[r2SCAN + spin-orbit coupling] beta-cesium tin iodide: r2SCAN gap with the coupling = 0.27 eV